Computed values

We ran GGA-PBEsol on Y₂NiPdGa (space group #44) and found that its heat of formation is -0.73 eV atom⁻¹.

When SbOBr₃ (space group #12) is calculated with r2SCAN+D3(BJ), the heat of formation is -0.84 eV atom⁻¹.

We ran DFT-LDA on InAsS₄ (space group #82) and found that its heat of formation is -0.28 eV atom⁻¹.

When Hf₄SiC₅ (space group #160) is calculated with SevenNet-0 (machine-learned potential) (remark: doubtful: it includes the strain energy of another functional's geometry), the heat of formation is 0.12 eV atom⁻¹.

We ran MS2 on Mg₂Hf₂Sc (space group #139) and found that its heat of formation is 0.07 eV atom⁻¹.

When In₃Ga₂Sb₄As (space group #119) is calculated with r2SCAN+D4 (remark: doubtful: it includes the strain energy of another functional's geometry), the heat of formation is -0.23 eV atom⁻¹.

We ran GGA-PBEsol on TlGeSbBr₆ (space group #149) and found that its heat of formation is -0.78 eV atom⁻¹.

We ran AM05 on RbLiPtF₆ (space group #162) and found that its heat of formation is -1.66 eV atom⁻¹.

We ran MACE-MPA-0 (machine-learned potential) on Cd₃ZnS₂Te₂ (space group #160) and found that its heat of formation is -0.55 eV atom⁻¹.

We ran WC on Sn4C5 (space group C2/m) (remark: doubtful: it includes the strain energy of another functional's geometry) and found that its heat of formation is 1.64 eV atom⁻¹.

We ran r2SCAN+rVV10 on MgSc₂SiO₆ (space group #148) and found that its heat of formation is -3.42 eV atom⁻¹.

We ran DFT-LDA on ScIn₃S₆ (space group #148) (remark: doubtful: it includes the strain energy of another functional's geometry) and found that its heat of formation is -1.00 eV atom⁻¹.

We ran GGA-PBEsol on sodium bismuth tungstate (NaBiW₂O₈) (space group #12) and found that its heat of formation is -2.06 eV atom⁻¹.

We ran DFT-LDA on Sn₃SiO (space group #63) (remark: doubtful: it includes the strain energy of another functional's geometry) and found that its heat of formation is -0.25 eV atom⁻¹.

When Pt₄Ni₃Ga (space group #139) is calculated with GGA-PBEsol, the heat of formation is -0.27 eV atom⁻¹.

When In₅P₃Sb₂ (space group #44) is calculated with vdW-DF2 (remark: doubtful: it includes the strain energy of another functional's geometry), the heat of formation is -0.08 eV atom⁻¹.

When UNi₄Sn (space group #216) is calculated with r²SCAN (remark: doubtful), the heat of formation is -0.22 eV atom⁻¹.

When TaNb₂WTe₈ (space group #187) is calculated with HSE (remark: doubtful: it includes the strain energy of another functional's geometry), the heat of formation is -0.41 eV atom⁻¹.

When TaMoCo₅Ru (space group #123) is calculated with DFT-LDA (remark: doubtful: it includes the strain energy of another functional's geometry), the heat of formation is -0.19 eV atom⁻¹.

When V5C6 (space group Cmmm) is calculated with PET-OMat-S (machine-learned potential), the heat of formation is 0.20 eV atom⁻¹.

We ran rev-vdW-DF2 on WVS₂Te₂ (space group #187) (spins ferromagnetic) and found that its heat of formation is -0.49 eV atom⁻¹.

When Sr₄In₂Ag₆Sn₃Ge₅ (space group #42) is calculated with PET-MAD-S 1.6 (machine-learned potential), the heat of formation is -0.35 eV atom⁻¹.

When TiAu8 (space group I4/mmm) is calculated with HSE (remark: doubtful: it includes the strain energy of another functional's geometry), the heat of formation is -0.07 eV atom⁻¹.

When Ni₄Sn₃Sb (space group #15) is calculated with DFT-LDA (remark: doubtful: it includes the strain energy of another functional's geometry), the heat of formation is -0.23 eV atom⁻¹.